GGA-PBE predicts that PdCrO2 in C2/m, No. 12 (+3% uniaxial strain along [010]) (remark: doubtful: the average over energy may be far from the value at the Fermi level itself, and can even change the other way) has a near-Fermi-level density of states (DOS, window half-width ≈ 0.4 eV) of 0.307 states/eV per atom. r²SCAN gives Zr4Al3C6 in P6_3/mmc, No. 194 a near-Fermi-level density of states (DOS, window half-width ≈ 0.4 eV) of 0.086 states/eV per atom.